Computed values

| Crystal | Symmetry | Theory | Computed least direct gap [eV] |
|---|---|---|---|
| BiBeSiBO6 | Pca21 | HSE06 | 5.06 |
| LaPb4Se6Tl | #141 | HSE06 | 0.72 |